| Formula | Space group | Method | Calculated band gap [eV] |
|---|---|---|---|
| Ge3Li2Mg | Cmcm | r²SCAN+rVV10 | 0.00 |